Calculated properties

orthorhombic La$_4$HfZrO$_{10}$ (space group Amm2, no. 38) | rMS-RPBEl | strong optical absorption onset E$_{onset}$ at 10 μm⁻¹: 5.184 eV | 589 nm reflectivity: 11.75 % | refractive index at 589 nm: 2.043 | optical constant k at λ = 589 nm: 0.000 | refractive index at 193 nm: 2.380 | optical constant k at λ = 193 nm: 1.090
orthorhombic BaCu$_2$Se$_2$ (space group Pnma, no. 62), under biaxial strain of +3% in the (001) plane | PBEsol | strong optical absorption onset E$_{onset}$ at 10 μm⁻¹: 1.775 eV | 589 nm reflectivity: 36.00 % | refractive index at 589 nm: 3.825 | optical constant k at λ = 589 nm: 0.790 | refractive index at 193 nm: 1.931 | optical constant k at λ = 193 nm: 2.153
cubic ordered Sr$_{0.25}$Ca$_{0.75}$Po (space group Pm$\bar{3}$m, no. 221) | r2SCAN | strong optical absorption onset E$_{onset}$ at 10 μm⁻¹: 2.805 eV | 589 nm reflectivity: 24.33 % | refractive index at 589 nm: 2.947 | optical constant k at λ = 589 nm: 0.002 | refractive index at 193 nm: 1.401 | optical constant k at λ = 193 nm: 2.436
orthorhombic ZnSiP$_2$ (space group Pna2$_1$, no. 33), uniaxially strained by -1.5% along [100] | PBEsol | strong optical absorption onset E$_{onset}$ at 10 μm⁻¹: 2.590 eV | 589 nm reflectivity: 36.12 % | refractive index at 589 nm: 4.012 | optical constant k at λ = 589 nm: 0.040 | refractive index at 193 nm: 1.433 | optical constant k at λ = 193 nm: 2.788 [observed: unstrained ZnSiP2 (I-42d): refractive index 3.31 (at 600 nm, in the basal plane, 300 K)]
YLuC3N6 (space group R3) | r2SCAN | strong optical absorption onset E$_{onset}$ at 10 μm⁻¹: 4.100 eV | 589 nm reflectivity: 12.02 % | refractive index at 589 nm: 2.061 | optical constant k at λ = 589 nm: 0.000 | refractive index at 193 nm: 1.790 | optical constant k at λ = 193 nm: 1.130
tetragonal GeSe$_2$ (space group P4$_1$2$_1$2, no. 92), shear strain of +1.5% between the [100] and [001] directions | SCAN | strong optical absorption onset E$_{onset}$ at 10 μm⁻¹: 2.100 eV | 589 nm reflectivity: 34.95 % | refractive index at 589 nm: 3.827 | optical constant k at λ = 589 nm: 0.482 | refractive index at 193 nm: 1.944 | optical constant k at λ = 193 nm: 1.837 [observed: unstrained GeSe2 (phase not stated): refractive index 2.65 (at 589 nm, least principal value)]
rhombohedral Tl$_6$WO$_{12}$ (space group R$\bar{3}$, no. 148) | r2SCAN | strong optical absorption onset E$_{onset}$ at 10 μm⁻¹: 2.401 eV | 589 nm reflectivity: 24.01 % | refractive index at 589 nm: 2.881 | optical constant k at λ = 589 nm: 0.322 | refractive index at 193 nm: 1.541 | optical constant k at λ = 193 nm: 0.935
tetragonal Ga$_2$Al$_2$NAs$_3$ (space group P$\bar{4}$m2, no. 115), under biaxial strain of +0.75% in the (001) plane | GAM | strong optical absorption onset E$_{onset}$ at 10 μm⁻¹: 1.667 eV | 589 nm reflectivity: 31.32 % | refractive index at 589 nm: 3.373 | optical constant k at λ = 589 nm: 0.723 | refractive index at 193 nm: 1.388 | optical constant k at λ = 193 nm: 2.589
cubic P (space group Pa$\bar{3}$, no. 205) | v2-sregTM | strong optical absorption onset E$_{onset}$ at 10 μm⁻¹: 2.456 eV | 589 nm reflectivity: 24.35 % | refractive index at 589 nm: 2.933 | optical constant k at λ = 589 nm: 0.204 | refractive index at 193 nm: 2.111 | optical constant k at λ = 193 nm: 0.001 [observed: P (white, cubic, I-43m): refractive index 2.1463]
orthorhombic KCO$_2$H (space group Cmcm, no. 63), under biaxial strain of +2% in the (100) plane | r2SCANh (remark: doubtful: the result may owe much to the strain of another method's geometry) | strong optical absorption onset E$_{onset}$ at 10 μm⁻¹: 7.033 eV
LaCu2BiO2S2 (space group Cmm2) | r2SCAN | strong optical absorption onset E$_{onset}$ at 10 μm⁻¹: 2.260 eV | 589 nm reflectivity: 30.86 % | refractive index at 589 nm: 3.493 | optical constant k at λ = 589 nm: 0.145 | refractive index at 193 nm: 2.688 | optical constant k at λ = 193 nm: 2.024
rhombohedral Mn$_3$WO$_6$ (space group R$\bar{3}$, no. 148) | HSE06 (remark: not the ground state) | strong optical absorption onset E$_{onset}$ at 10 μm⁻¹: 2.724 eV | 589 nm reflectivity: 18.88 % | refractive index at 589 nm: 2.537 | optical constant k at λ = 589 nm: 0.000 | refractive index at 193 nm: 2.402 | optical constant k at λ = 193 nm: 0.971
monoclinic ordered In$_{0.5}$Al$_{0.5}$Cl$_3$ (space group C2, no. 5) | r2SCAN+rVV10 | strong optical absorption onset E$_{onset}$ at 10 μm⁻¹: 4.753 eV | 589 nm reflectivity: 9.542 % | refractive index at 589 nm: 1.894 | optical constant k at λ = 589 nm: 0.000 | refractive index at 193 nm: 2.111 | optical constant k at λ = 193 nm: 0.324
pyrite-type TiO$_2$ (space group Pa$\bar{3}$, no. 205) | r2SCAN | strong optical absorption onset E$_{onset}$ at 10 μm⁻¹: 2.599 eV | 589 nm reflectivity: 29.60 % | refractive index at 589 nm: 3.386 | optical constant k at λ = 589 nm: 0.003 | refractive index at 193 nm: 2.327 | optical constant k at λ = 193 nm: 1.817 [observed: TiO2 (phase not stated): refractive index 2.58]
triclinic K$_2$H$_4$CoTe$_2$O$_{10}$ (space group P$\bar{1}$, no. 2) | HSE06 | strong optical absorption onset E$_{onset}$ at 10 μm⁻¹: 2.164 eV | 589 nm reflectivity: 29.98 % | refractive index at 589 nm: 3.396 | optical constant k at λ = 589 nm: 0.276 | refractive index at 193 nm: 1.686 | optical constant k at λ = 193 nm: 0.525
Al3B3N3SbP2 (space group P31m), +1.5% biaxial strain in the (0001) plane, other dimensions held | r2SCAN | strong optical absorption onset E$_{onset}$ at 10 μm⁻¹: 2.789 eV | 589 nm reflectivity: 26.30 % | refractive index at 589 nm: 3.103 | optical constant k at λ = 589 nm: 0.075 | refractive index at 193 nm: 2.660 | optical constant k at λ = 193 nm: 1.529
PtN2O2 (space group R-3m), +2.4% uniaxial strain along [1-100] | DD-PBE0 | strong optical absorption onset E$_{onset}$ at 10 μm⁻¹: 3.857 eV | 589 nm reflectivity: 14.71 % | refractive index at 589 nm: 2.244 | optical constant k at λ = 589 nm: 0.000 | refractive index at 193 nm: 1.764 | optical constant k at λ = 193 nm: 1.542
Mg2ZnGeO4 (space group C2/m) | HSE06 | strong optical absorption onset E$_{onset}$ at 10 μm⁻¹: 3.743 eV | 589 nm reflectivity: 14.62 % | refractive index at 589 nm: 2.238 | optical constant k at λ = 589 nm: 0.000 | refractive index at 193 nm: 2.466 | optical constant k at λ = 193 nm: 0.987
orthorhombic Fr$_4$AuBr$_3$ (space group Cmmm, no. 65) | SCAN0 | strong optical absorption onset E$_{onset}$ at 10 μm⁻¹: 4.939 eV | 589 nm reflectivity: 6.885 % | refractive index at 589 nm: 1.712 | optical constant k at λ = 589 nm: 0.000 | refractive index at 193 nm: 1.712 | optical constant k at λ = 193 nm: 0.610
rhombohedral NaYSSe (space group R3m, no. 160) | mBJ | strong optical absorption onset E$_{onset}$ at 10 μm⁻¹: 3.616 eV | 589 nm reflectivity: 16.31 % | refractive index at 589 nm: 2.355 | optical constant k at λ = 589 nm: 0.000 | refractive index at 193 nm: 2.091 | optical constant k at λ = 193 nm: 1.669
tetragonal Ba$_2$OTe (space group P4/nmm, no. 129), under biaxial strain of -1% in the (001) plane | SCAN0 | strong optical absorption onset E$_{onset}$ at 10 μm⁻¹: 4.411 eV | 589 nm reflectivity: 13.59 % | refractive index at 589 nm: 2.168 | optical constant k at λ = 589 nm: 0.000 | refractive index at 193 nm: 2.573 | optical constant k at λ = 193 nm: 1.294
orthorhombic Cu$_2$ZnSiS$_4$ (space group Pmn2$_1$, no. 31), uniaxially strained by +1.5% along [001] | DD-r2SCANH | strong optical absorption onset E$_{onset}$ at 10 μm⁻¹: 4.032 eV | 589 nm reflectivity: 19.53 % | refractive index at 589 nm: 2.584 | optical constant k at λ = 589 nm: 0.000 | refractive index at 193 nm: 2.751 | optical constant k at λ = 193 nm: 1.140
tetragonal GeHfO$_3$ (space group P4mm, no. 99) | LAK | strong optical absorption onset E$_{onset}$ at 10 μm⁻¹: 3.814 eV | 589 nm reflectivity: 17.00 % | refractive index at 589 nm: 2.404 | optical constant k at λ = 589 nm: 0.000 | refractive index at 193 nm: 2.252 | optical constant k at λ = 193 nm: 1.688
2H-WTe2 (space group P63/mmc), +0.75% uniaxial strain along [11-20] | HSE06 (remark: doubtful) | strong optical absorption onset E$_{onset}$ at 10 μm⁻¹: 1.707 eV
cubic CaHF (space group P$\bar{4}$3m, no. 215) | PBEsol | strong optical absorption onset E$_{onset}$ at 10 μm⁻¹: 3.646 eV | 589 nm reflectivity: 8.815 % | refractive index at 589 nm: 1.845 | optical constant k at λ = 589 nm: 0.000 | refractive index at 193 nm: 1.708 | optical constant k at λ = 193 nm: 1.136
tetragonal Ba$_2$SH$_2$ (space group I4/mmm, no. 139) | r2SCAN | strong optical absorption onset E$_{onset}$ at 10 μm⁻¹: 3.588 eV | 589 nm reflectivity: 15.16 % | refractive index at 589 nm: 2.275 | optical constant k at λ = 589 nm: 0.000 | refractive index at 193 nm: 1.855 | optical constant k at λ = 193 nm: 1.677
LaCu2BiO2Te2 (space group Cmm2) | PBEsol+D3(BJ) | strong optical absorption onset E$_{onset}$ at 10 μm⁻¹: 1.413 eV | 589 nm reflectivity: 40.54 % | refractive index at 589 nm: 4.085 | optical constant k at λ = 589 nm: 1.274 | refractive index at 193 nm: 1.512 | optical constant k at λ = 193 nm: 2.156
CdI2-type SiS$_2$ | B1WC | strong optical absorption onset E$_{onset}$ at 10 μm⁻¹: 4.593 eV | 589 nm reflectivity: 20.87 % | refractive index at 589 nm: 2.682 | optical constant k at λ = 589 nm: 0.000 | refractive index at 193 nm: 3.484 | optical constant k at λ = 193 nm: 1.409
CaReF6 (space group R-3), -1.6% uniaxial strain along [0001] | PBEsol (remark: doubtful: the cell may not be fully relaxed) | strong optical absorption onset E$_{onset}$ at 10 μm⁻¹: 5.683 eV | 589 nm reflectivity: 4.104 % | refractive index at 589 nm: 1.508 | refractive index at 193 nm: 1.563 | optical constant k at λ = 193 nm: 0.914
La6IrO12 (space group R-3), +3% biaxial strain in the (0001) plane | HSE06 | strong optical absorption onset E$_{onset}$ at 10 μm⁻¹: 2.719 eV | 589 nm reflectivity: 16.64 % | refractive index at 589 nm: 2.378 | optical constant k at λ = 589 nm: 0.000 | refractive index at 193 nm: 2.542 | optical constant k at λ = 193 nm: 0.640
BeCu2GeS4 (space group Aem2) | r2SCAN | strong optical absorption onset E$_{onset}$ at 10 μm⁻¹: 1.941 eV | 589 nm reflectivity: 30.51 % | refractive index at 589 nm: 3.299 | optical constant k at λ = 589 nm: 0.714 | refractive index at 193 nm: 2.459 | optical constant k at λ = 193 nm: 1.346
tetragonal CaZrN$_2$ (space group P4/nmm, no. 129) | LDA | strong optical absorption onset E$_{onset}$ at 10 μm⁻¹: 2.738 eV | 589 nm reflectivity: 25.34 % | refractive index at 589 nm: 3.017 | optical constant k at λ = 589 nm: 0.163 | refractive index at 193 nm: 2.208 | optical constant k at λ = 193 nm: 1.512